{"formula": "hexagonal TiN (titanium mononitride)", "sg": "P-6m2", "case": "(11-20) face, 7.2 Å film", "xc": "PBEsol", "near-Fermi-level density of states (DOS, window half-width ≈ 0.2 eV) [states/eV per atom]": 0.619, "degree of spin polarisation around E_F [%]": -4.67}